Calculated properties

Sr2Rh3Ir(10-11) surface (space group R-3m), terminated by a half-occupied layer of Rh over Sr
functional: r²SCAN
local magnetic moment of the topmost Ir atoms: 0.25 Bohr magnetons

tin(IV) iodate (space group P-1), tin interstitial (Sn_i)
functional: r2SCAN+rVV10 with HSE06 band edges
remark: further charges may be stable
no-phonon line energy for electron trapping by the defect in charge state +4: 2.14 eV
lattice relaxation energy for electron capture by the +4 charge state: 0.57 eV
mean phonon energy ħω for electron capture at q = +4: 44 meV
lower bound on the Huang–Rhys factor S for electron capture in charge state +4: 13.1
configuration-coordinate crossing-point barrier for electron capture by the +4 charge state: 1.07 eV
photoluminescence peak energy for radiative recombination of a conduction-band electron with the defect in charge state +4: 1.57 eV